r2SCAN predicts that an O atom (bonded to 2 In and 1 Ga; 3.45 Å from the defect) at an O vacancy holding two H (charge 0; as two H on metals; the missing O was bonded to 4 In; nearest metals In at 2.1 Å, In at 2.3 Å, In at 2.3 Å, In at 2.5 Å and Zn at 3.5 Å) in InGaZnO4 (amorphous, low density, 5.53 g/cm³) (remark: not checked against measurements; a learned potential made the glass; the structure isn't a minimum in HSE06; with the core hole its sign may differ) has an O 1s XPS binding energy shift (initial-state approximation) referenced to the mean of all O sites in the defect-free film of 0.22 eV and a change in the atom's initial-state O 1s binding energy on introducing the defect of -0.07 eV.